tetragonal Sr₅Ga₂Sb in I4/mcm, no. 140 by r2SCAN => ΔEf -0.66 eV per atom
cubic Ca₃PI₃ in I4₁32, no. 214 by r2SCAN+rVV10 => ΔEf -1.76 eV per atom
orthorhombic Zr₃Ta in Cmcm, no. 63 by r2SCAN => ΔEf 0.12 eV per atom
cubic LaPtAuIn in F4̄3m, no. 216 by r2SCAN => ΔEf -0.80 eV per atom
rhombohedral Mg₄PdPt₂Au in R3̄m, no. 166 by r2SCAN => ΔEf -0.78 eV per atom
tetragonal Y₅Mg₄Au in P4/mmm, no. 123 by r2SCAN => ΔEf -0.27 eV per atom
trigonal CaSc₃Al₈ in P3m1, no. 156 by r2SCAN => ΔEf -0.45 eV per atom
orthorhombic copper tetraborate (CuB₄O₇) in Cmcm, no. 63 by r2SCAN => ΔEf -2.25 eV per atom
hexagonal MnAu₁₂Zn₃ in P6̄m2, no. 187 by r2SCAN => ΔEf -0.14 eV per atom
tetragonal Sr₅Ag₂Au in I4/mcm, no. 140 by r2SCAN => ΔEf -0.34 eV per atom
monoclinic Y₆Mg₂C in C2/m, no. 12 by r2SCAN => ΔEf -0.19 eV per atom
orthorhombic Y₂IrB₆ in Pbam, no. 55 by r2SCAN => ΔEf -0.69 eV per atom
monoclinic Pd₂PtGa₈ in C2/m, no. 12 by r2SCAN => ΔEf -0.36 eV per atom
MgZrIr in Pnma by r2SCAN => ΔEf -0.69 eV per atom
YFe2Ga3 in Cmcm by r2SCAN => ΔEf -0.32 eV per atom
Ni2PtGe4 in R-3m by r2SCAN => ΔEf -0.27 eV per atom
orthorhombic Al₃Te₃I in Pnma, no. 62 by r2SCAN+rVV10 => ΔEf -0.55 eV per atom
Fr2MnF6 in Fm-3m by r2SCAN+U => ΔEf -2.92 eV per atom
trigonal SrMnF₆ in P3̄1c, no. 163 by r2SCAN+U => ΔEf -3.23 eV per atom
tetragonal Ti₃GaN in P4/mbm, no. 127 by r2SCAN => ΔEf -1.10 eV per atom
orthorhombic IrIn₂Sn in Cmcm, no. 63 by r2SCAN => ΔEf -0.17 eV per atom
triclinic Li₄IrO₅ in P1̄, no. 2 by r2SCAN => ΔEf -1.69 eV per atom
MgZrGe in Pnma by r2SCAN => ΔEf -0.56 eV per atom
tetragonal Zr₁₀IrSb₅ in I422, no. 97 by r2SCAN => ΔEf -0.80 eV per atom
tetragonal Ni₁₄AlP in P4/mmm, no. 123 by r2SCAN => ΔEf -0.14 eV per atom
hexagonal Hf₆CuSb₂ in P6̄2m, no. 189 by r2SCAN => ΔEf -0.46 eV per atom
triclinic C₁₅H₁₅NO₄S in P1̄, no. 2 by r2SCAN+rVV10 => ΔEf -0.22 eV per atom
triclinic C₂₆H₃₁N₃O₆ in P1, no. 1 by r2SCAN+rVV10 => ΔEf -0.23 eV per atom
monoclinic Hf₂ZrNiPd₃As₄ in Pm, no. 6 by r2SCAN => ΔEf -0.85 eV per atom
tetragonal Cu₂CrTe₄ in I4̄2m, no. 121 by r2SCAN+rVV10 => ΔEf -0.03 eV per atom
trigonal AcMgTcO₆ in P312, no. 149 by r2SCAN => ΔEf -2.43 eV per atom
tetragonal NaGaI₂ in P4/mmm, no. 123 by r2SCAN+rVV10 => ΔEf -0.87 eV per atom